DFT results

Within r2SCAN+SOC, positive charge carriers (holes) in TaSiAs in P4/nmm (remark: The undoped crystal's own electrons and holes change the coefficient by 10 μV/K or more up to 10²¹ per cm³ at 300 K, up to 10²¹ at 600 K and up to 10²¹ at 900 K, and the second set's often at heavier doping and lower temperature too. Those values hang on the overlap, and on giving electrons and holes the same relaxation time. r2SCAN can close a real gap. HSE06 gives these bands no gap) is found to have a Seebeck coefficient at 900 K and a carrier concentration of 1e+18 cm⁻³ of 0 uV/K, a Seebeck coefficient at 900 K and a carrier concentration of 1e+19 cm⁻³ of 0 uV/K, a Seebeck coefficient at 900 K and a carrier concentration of 1e+20 cm⁻³ of 1 uV/K and a Seebeck coefficient at 900 K and a carrier concentration of 1e+21 cm⁻³ of 13 uV/K. Within r2SCAN+rVV10, Al2SbAs in P-4m2 (at 300 K) is found to have a κ_ph ∥ a of 54 W/(m K), a lattice thermal conductivity κ_l in the b direction of 54 W/(m K) and a c-axis phonon thermal conductivity k_ph of 44 W/(m K). Within HSE06+SOC, holes in AuAlS2 in P63/mmc is found to have a peak relaxation-time-normalized power factor at 300 K of 22 ×10¹⁰ W/(m K² s), a peak relaxation-time-normalized power factor at 600 K of 78 ×10¹⁰ W/(m K² s) and a peak relaxation-time-normalized power factor at 900 K of 120 ×10¹⁰ W/(m K² s). Mobile electrons in YBiMg2O6 in R3 was studied in HSE06+SOC, where its Seebeck coefficient at 900 K and a carrier concentration of 1e+18 cm⁻³ equals -568 uV/K, its Seebeck coefficient at 900 K and a carrier concentration of 1e+19 cm⁻³ equals -371 uV/K, its Seebeck coefficient at 900 K and a carrier concentration of 1e+20 cm⁻³ equals -185 uV/K and its Seebeck coefficient at 900 K and a carrier concentration of 1e+21 cm⁻³ equals -54 uV/K. Mobile electrons in HfTi2O6 in C2/m was studied in r2SCAN+SOC, where its Seebeck coefficient at 600 K and a carrier concentration of 1e+18 cm⁻³ equals -703 uV/K, its Seebeck coefficient at 600 K and a carrier concentration of 1e+19 cm⁻³ equals -505 uV/K, its Seebeck coefficient at 600 K and a carrier concentration of 1e+20 cm⁻³ equals -311 uV/K and its Seebeck coefficient at 600 K and a carrier concentration of 1e+21 cm⁻³ equals -137 uV/K. TaS5 in P21/m was studied in HSE06+SOC, where its intrinsic σ/τ at 300 K equals 160 ×10¹⁸ per Ω m s, its intrinsic σ/τ at 600 K equals 160 ×10¹⁸ per Ω m s and its intrinsic σ/τ at 900 K equals 160 ×10¹⁸ per Ω m s. Ba12Cl5F19 in P-62m was studied in r²SCAN, where its Raman shift of the strongest line equals 222 cm⁻¹, its % of total integrated Raman intensity in the dominant peak equals 20, its scattering efficiency per unit path length and solid angle of the strongest Raman peak equals 13 ×10⁻⁹ per cm per sr, its combined scattering efficiency of all Raman-active modes equals 66 ×10⁻⁹ per cm per sr and its average electronic contribution to the dielectric constant equals 2.61. Within r2SCAN+rVV10 and PBEsol+U, Zn4MnTe5 in Cm is found to have a largest squared electromechanical coupling factor for thickness-shear vibration of 0.1 %, a max. e31,f (clamped film) of 0.06 C/m² and an energy harvesting figure of merit in the optimum orientation of 0.04 GPa.